Computed values

| Compound | Theory | Equilibrium interfacial distance d_0 [Å] |
|---|---|---|
| Sb(0001) on YF3(111) (β-YF3 structure) | r2SCAN+rVV10 | 2.29 |
| Ti(0001) on a Hf-terminated SrHfO3(010) (orthorhombic perovskite type) substrate | r2SCAN+rVV10 | 1.32 |
| V(110) on a ZnAl2O4(001) (spinel type) substrate | r2SCAN+rVV10 | 1.43 |
| Cu(001) on a BaF2(111) (fluorite type) substrate | r2SCAN+rVV10 | 2.25 |
| Tl(0001) on a SrMoO4(001) (scheelite type) substrate | r2SCAN+rVV10 | 2.80 |
| In(101) on a Nb2O5(100) (B-type pentoxide type) substrate | r2SCAN+rVV10 | 2.33 |
| Ir(001) on a ZrSiO4(100) (zircon type) substrate | r2SCAN+rVV10 | 1.92 |
| Ni(111) on a TiO2(110) (rutile structure) substrate | r2SCAN+rVV10 | 1.68 |
| Cr(110) on a LaScO3(010) (orthorhombic perovskite type) substrate | r2SCAN+rVV10 | 1.36 |
| Rh(001) on SrO(110) (rock salt structure) | r2SCAN+rVV10 | 2.29 |
| Pd(001) on LiGaO2(010) (β-NaFeO2 structure) | r2SCAN+rVV10 | 1.92 |
| Pt3Sn(111) on an Al2O3(11−20) (corundum structure) substrate | r2SCAN+rVV10 | 2.28 |